Formula, Space group, Case, Method, Result
GeAs2STe3, -, sheet, LDA, mean distance to the nearest neighbour 2.715 Å; height between the outermost atoms 9.771 Å; lattice constant a 3.906 Å; mean distance from the As site to its first shell of neighbours 2.758 Å
hafnium zirconium vanadium oxide Hf2ZrVO8, Pmm2, on the lattice of Hf2ZrNbO8, PBE, mean distance to the nearest neighbour 2.041 Å; mean distance from the V site to its 4 nearest neighbours 2.001 Å
Ga6N8SiZn, P-42m, +3.6% shear strain between [110] and [001], PBEsol, mean distance to the nearest neighbour 1.865 Å; shortest distance from Si to its first shell of neighbours 1.765 Å; longest distance from Si to its first shell of neighbours 1.782 Å
Al3AsP2, P3m1, "+1% uniaxial strain along [0001], other dimensions held", PBEsol, mean distance to the nearest neighbour 2.394 Å; shortest distance from P to its first shell of neighbours 2.383 Å; longest distance from P to its first shell of neighbours 2.393 Å
AlB2-type NbB2, P6/mmm, "+2% uniaxial strain along [0001], other dimensions held", PBEsol, mean distance to the nearest neighbour 2.008 Å; shortest distance from Nb to its first shell of neighbours 2.451 Å; longest distance from Nb to its first shell of neighbours 2.451 Å
hafnium tantalum carbide HfTaC2, Pm, +3% shear strain between [001] and [010], r²SCAN, mean distance to the nearest neighbour 2.236 Å; shortest distance from Hf to its first shell of neighbours 2.258 Å; longest distance from Hf to its first shell of neighbours 2.336 Å
indium aluminum oxide InAlO3, R3c, on the lattice of InGaO3, PBEsol, mean distance to the nearest neighbour 1.977 Å; mean distance from the Al site to its 6 nearest neighbours 2.000 Å
IInLiP, R3m, on the lattice of LiInPBr, PBE+D3(BJ), mean distance to the nearest neighbour 2.665 Å; mean distance from the I site to its 3 nearest neighbours 2.832 Å